Calculated properties

Calculations on SiH₃N(CH₃)₂* → SiH₂N(CH₃)₂* + H* on Si-terminated C54-TiSi₂(111) with 13.2 F/nm² preadsorbed (1.36 nm² cell) with RPBE//rev-vdW-DF2 (remark: the layer has a lower arrangement that the search missed; the barrier may be too high, as the path starts above the reactants' lowest state; the surface itself rearranges; counts from the reactant's rearranged layer; the top may be too high, as its layer is in a higher form than the reactant's; the search may have missed a lower arrangement of the layer; may include a further rebuilding of the surface; the layer is metastable; the clean surface's value is doubtful) yield a ΔE_TS relative to the clean surface (gas-phase reference for both) of 0.78 eV.
With r2SCAN on r2SCAN+rVV10 geometries, we obtain for an S atom (in Cl2S, which has no bond to the surface; bonded to 2 Cl) of reacted SOCl2 (split into Cl2S (with no bond to the surface) and O (on Si)) on Si(100)-(2×1) with two Cl atoms per dimer, one at each end (coverage 0.85 per nm²) (remark: other products may be lower; less sure, as electrons probably drifted into a level that the hole pulls down) a final-state Bader charge of S, including the core-hole charge of 0.47 e and an adsorbate Bader electron gain in the core-hole state (overstates charge transfer) of 0.18.
Calculations on ZnEt2 adsorbed on GaN(10-10), with one NH2 on each top Ga and one H on each top N (coverage 1.01 per nm², intact) with rev-vdW-DF2//r2SCAN+rVV10 (remark: not checked against measurements) yield an adsorption energy, defined as E(adsorbate/surface) − E(surface) − E(free adsorbate) of -0.50 eV.
With PBEsol ΔSCF on r2SCAN+rVV10 geometries, we obtain for a surface Ti atom (bonded to 5 N, and to Co of the adsorbate; level with the adsorbate-free surface's top heavy atom) beside the adsorbed product of the step CCTBA → CO* + C11H10Co2O5* (CCTBA dissociates at its Co-C bond) on bare TiN(100) (coverage 0.86 per nm²) (remark: its lab check passed, but had no case like this; its calibration, in a metal, may not carry over; the product may have lower forms) a Ti 2p3/2 core-level binding energy relative to E_F (calibrated against one experimental peak) of 454.97 eV.
Calculations on the reaction Ni(dmap)2* → Ni(dmap)* + dmap* on Ni/Si-terminated NiSi(111) precovered with 2.6 H per nm² (1.54 nm² cell, dmap: 1-dimethylamino-2-propoxide) with rev-vdW-DF2 yield a TS Ni···O distance (bond cleavage) of 2.73 Å, a magnitude of the TS imaginary frequency with the slab atoms held fixed of 83 cm⁻¹, a net atomic Bader charges summed over the adsorbate in the transition state of -1.70 e and a ZPE(TS) − ZPE(reactant state) of -0.02 eV.
With r2SCAN with HSE06 band edges, we obtain for Sb_{Ga} in luzonite-type Ga₃AlAs₄ (an ordered alloy) a (2+/+) double donor level above the valence band of 0.70 eV, a (2+/+) double donor level below the conduction band of 0.97 eV, a (+/0) donor level above the valence band of 1.13 eV and a (+/0) donor level below the conduction band of 0.54 eV.
With r2SCAN+rVV10, we obtain for the band of the torsion of OH bonded to Hf (one mode per cell) at the reacting site before the step Hf-O-H* + Hf(NMe2)4 → Hf-O-Hf(NMe2)3* + HNMe2 (earlier: HfCl4 binds at O-H and loses Cl as HCl, then H2O replaces the grafted group's Cl with OH, releasing HCl (three times)) on α-cristobalite SiO₂(101) slab bearing 4.9 single silanols (≡Si-OH) per square nanometer of surface (1.6 nm² cell) (remark: such values missed their lab check in r2SCAN+rVV10; less sure, as it couples to atoms that were held) a harmonic frequency of 429 cm⁻¹ and a harmonic frequency of the deuterated isotopologue (D replacing H) of 328 cm⁻¹.
Calculations on randomly distributed N interstitials in Nb (space group Im-3m) (6.0 per 100 lattice sites) with GGA-PBEsol yield a g(E_F), electronic density of states per atom at the Fermi level of 1.1 states/(eV atom).
With r²SCAN, we obtain for wurtzite AlN co-doped with Mg (8.33% of cation sites) and Hf (8.33% of cation sites) ((0001) film at -3% biaxial strain, one quasi-random Al40Mg4Hf4N48 cell, lowest unconstrained path found for polarization reversal in 48 formula units) (remark: not checked against measurements) a polarization switching barrier of 89.1 meV per formula unit.
With r2SCAN on HSE06 geometries, we obtain for Re on Ga's site in InGaZnO4 (space group P2/m) (Ga and Zn ordered in rows, charge +2, spin 1, about Cs symmetry, nucleus: O with 1 Re at 1.86 Å, 1 Ga at 1.99 Å and 1 Zn at 2.11 Å, 1.86 Å from the atom with the most spin, mean of 2 alike) a ¹⁷O C_Q of 6.14 MHz and a net unpaired spin inside the atomic Voronoi polyhedron of 0.111 electrons.
With PBEsol on r2SCAN geometries, we obtain for Au_{B} in TiB₂ (space group P6/mmm) (remark: not checked against measurements; may not be converged with the cell's size) an Au impurity formation energy, referenced to bulk Au and bulk B of 6.84 eV.
Calculations on the Vac_{La}-Al_{La} complex in hexagonal La₂O₃ (space group P-3m1) (charge -3, atom: O with 1 Al at 1.79 Å and 2 La at 2.30 Å, 1.8 Å from the defect) with r²SCAN yield a QTAIM atomic charge of O in the ground state of -1.47 e and an O Bader charge variation ΔQ with respect to the perfect lattice of -0.11 e.
Calculations on thermal (plasma-free) ALD of Ni on Ni(111), NiCl₂ + SiH₄ chemistry (doses: 10 Pa for 2 s then 100 Pa for 10 s, with 5 s purges) with a mean-field microkinetic model on r2SCAN+rVV10//rev-vdW-DF2 (worse than guessing on published processes) (remark: this model missed its lab check; growth may be false or begin too cold, as the functionals may put it too far downhill; some by-products' volatility is assumed; self-limited growth) yield a net number of Ni atoms deposited per unit area per cycle at 300 °C of 28 atoms/nm² and a net number of Ni atoms deposited per unit area per cycle at 400 °C of 29 atoms/nm².
Calculations on the reaction CH3NC(CH2)N* → CH2CN* + CH3N* on Al-terminated NiAl(100) with r2SCAN+rVV10//rev-vdW-DF2 (remark: the same calculation in rev-vdW-DF2 missed its lab check) yield a transition-state energy relative to the adsorbed reactant of 1.26 eV.
With r2SCAN with semicore states, we obtain for a Zn atom (bonded to 5 O at 1.97 to 2.18 Å) in amorphous In-Ga-Zn oxide (In:Ga:Zn = 1:1:2) (defect-free, quenched sample 7) (remark: such values missed their lab check; a learned potential made the glass) a C_Q(⁶⁷Zn) of 19.8 MHz.
With r2SCAN+rVV10 on rescaled rev-vdW-DF2 geometries, we obtain for F out-diffusion at the Ni-terminated δ-Ni₂Si(100) surface (axes b < a < c, the most weakly bound atom of an adsorbed layer of 5.7 F atoms/nm² (3 per cell), with the others left on the surface, from its most stable site up to 2.15 Å deep to that on the surface) (remark: not checked against measurements; the saddle leads to a state with another adatom moved; not the effective barrier, as the route passes a lower minimum that would trap the atom) a transition-state energy relative to the initial state, excluding zero-point energy of 0.24 eV.